decomposition of SiCl₄* to SiCl₃* + Cl* over silicon-terminated tetragonal WSi₂(112) with preadsorbed nitrogen (7.2 atoms/nm²), in-plane cell area 1.24 nm²
functional: harmonic transition-state theory on RPBE//rev-vdW-DF2
remark: the surface itself rearranges; the barrier may be too high, as the path starts above the reactants' lowest state; the saddle has no imaginary mode on a rigid slab; the layer rearranges into a higher form than its reference, and a lower one may exist
log₁₀(k_−1/s⁻¹), reverse step, per site with θ = 1 for each reacting adsorbate, T = 300 °C: -12.4

Ru(PF₃)₅* → Ru(PF₃)₄* + PF₃* on Ru(0001) precovered with 2.5 I atoms/nm², in-plane cell area 1.59 nm²
functional: harmonic transition-state theory on RPBE//rev-vdW-DF2
remark: an adsorbed state may be short-lived; the layer rearranges into a lower form than its reference; the layer has a lower arrangement that the search missed; the search may have missed a lower arrangement of the layer; the saddle is mainly another motion than the bond's breaking; further bonds break past the saddle
log₁₀(k_−1/s⁻¹), reverse step, per site with θ = 1 for each reacting adsorbate, T = 300 °C: -12.1

the reaction HCOOH* → COOH* + H* on Mo(110) precovered with 4.5 N(CH3)2 per nm², 1.12 nm² cell
functional: harmonic transition-state theory on RPBE//rev-vdW-DF2
remark: the layer rearranges into a higher form than its reference, and a lower one may exist
log₁₀(k_−1/s⁻¹), reverse step, per site with θ = 1 for each reacting adsorbate, T = 300 °C: 5.2

AlH(CH₃)₂* → AlH(CH₃)* + CH₃* over NiAl(110) terminated by Al and Ni, CH₃ precoverage 7.5 nm⁻², in-plane cell area 0.94 nm²
functional: harmonic transition-state theory on optB88-vdW//rev-vdW-DF2
remark: the same calculation in rev-vdW-DF2 missed its lab check on clean surfaces' barriers; the layer rearranges into a lower form than its reference; the barrier may be far too high, as the path may not begin at the reactant's lowest pose; counts from the reactant's rearranged layer; the top may be too high, as its layer is in a higher form than the reactant's
log₁₀(k_−1/s⁻¹), reverse step, per site with θ = 1 for each reacting adsorbate, T = 300 °C: 3.6